Simulation summary

Al16Pt7Ti6 (Fm-3m), Cd_Al center (12-fold site), substituted fraction x = 1/16 by DFT-PBE → lattice constant a 12.31 Å, mean distance from the doped site to its 12 nearest neighbours 2.852 Å, change in volume per atom 1.782 %
ordered Ga0.25Al0.75N (P3m1), Ge_Ga center, substituted fraction x = 1/4 by DFT-PBEsol → lattice constant a 3.137 Å, lattice constant c 10.14 Å, mean distance from the doped site to its 4 nearest neighbours 1.948 Å, change in volume per atom 1.072 %
ordered Al0.5In0.5Sb0.625As0.375 (P3m1), Hg_In center (site 1 of 4), doped with 8.33% mercury by DFT-PBE → lattice constant a 4.389 Å, lattice constant c 29.31 Å, mean distance from the doped site to its 4 nearest neighbours 2.717 Å, change in volume per atom -0.431 %
ordered Cd0.75Hg0.25S (Amm2), Ag_Hg center, substituted fraction x = 1/4 by DFT-r2SCAN → lattice constant a 4.135 Å, lattice constant b 8.317 Å, lattice constant c 11.82 Å, mean distance from the doped site to its 4 nearest neighbours 2.513 Å, change in volume per atom -0.836 %
nitratine (sodium nitrate), Ge_N center, substituted fraction x = 1/6 by DFT-r2SCAN → lattice constant a 5.164 Å, lattice constant c 16.52 Å, mean distance from the doped site to its 3 nearest neighbours 1.688 Å, change in volume per atom 4.460 %
CuMnSb (I-4m2) by DFT-PBEsol → lattice constant a 4.236 Å, lattice constant c 5.945 Å
GeHfN4Sn2 (Cm), Sb_Ge center, substituted fraction x = 1/4 by DFT-PBE → lattice constant a 9.652 Å, lattice constant b 5.931 Å, lattice constant c 5.419 Å, mean distance from the doped site to its 4 nearest neighbours 2.130 Å, change in volume per atom 2.881 %
β-Si3N4 (P63/m), O substituting for N (site 2 of 2), 1 in 16 by DFT-PBE (remark: doubtful) → lattice constant a 7.673 Å, lattice constant c 2.948 Å
rutile MnF2 (P42/mnm), S substituting for F, 1 in 16 by DFT-PBEsol → lattice constant a 4.871 Å, lattice constant c 3.295 Å, mean distance from the doped site to its 3 nearest neighbours 2.250 Å, change in volume per atom 1.346 %
RhO2 (rhodium dioxide) (P42/mnm), F_O center, substituted fraction x = 1/16 by DFT-PBE → lattice constant a 4.548 Å, lattice constant c 3.118 Å, mean distance from the doped site to its 3 nearest neighbours 2.087 Å, change in volume per atom 1.138 %
chalcopyrite CuInSe2 (I-42d), Ti substituting for In, 25% Ti by DFT-PBEsol → lattice constant a 5.719 Å, lattice constant c 11.52 Å, mean distance from the doped site to its 4 nearest neighbours 2.469 Å, change in volume per atom -2.136 %
Mg2SSe (R3m), Br substituting for Se (site 1 of 2), 1 in 8 by DFT-r2SCAN → lattice constant a 4.119 Å, lattice constant c 40.44 Å, mean distance from the doped site to its 4 nearest neighbours 2.747 Å, change in volume per atom 1.309 %
ordered Sn0.4Si0.1Ge0.5 (Imm2), Sb_Sn center (site 2 of 4), doped with 5% antimony by DFT-r2SCAN → lattice constant a 4.263 Å, lattice constant b 4.254 Å, lattice constant c 30.20 Å, mean distance from the doped site to its 4 nearest neighbours 2.661 Å, change in volume per atom 0.451 %
CdSiO3 (R32), Zn substituting for Cd, 1 in 8 by DFT-PBE → lattice constant a 5.260 Å, lattice constant c 13.07 Å, mean distance from the doped site to its 3 nearest neighbours 1.914 Å, change in volume per atom -1.051 %
N2ScY (C2/m) by DFT-PBEsol → lattice constant a 10.95 Å, lattice constant b 3.303 Å, lattice constant c 5.739 Å
Al13Os4 (C2/m), Cd_Al center (site 1 of 7), doped with 3.85% cadmium by DFT-PBE → lattice constant a 17.95 Å, lattice constant b 4.224 Å, lattice constant c 7.816 Å, mean distance from the doped site to its 10 nearest neighbours 2.914 Å, change in volume per atom 1.239 %